Computed values

MIM structure with a monoclinic HfO2(010) dielectric, TiN(001) electrodes and 3.7 × 10¹⁴ cm⁻² of excess O, Hf atom (bonded to 6 O at 2.04 to 2.16 Å; 3.4 Å into the monoclinic HfO2(010) from the electrode's outer plane) in a stack
functional: PBEsol ΔSCF on r2SCAN geometries
remark: atoms' shifts narrowly missed their lab check; one small model of the interface; a final state screened by an electron from the metal, up to 1 eV under the poorly screened one; the oxide's binding energies are probably too high
difference of the Hf 4f binding energy from that of gaseous HfF4 (the solid's counted from the Fermi level, and the gas's from the vacuum level): -8.37 eV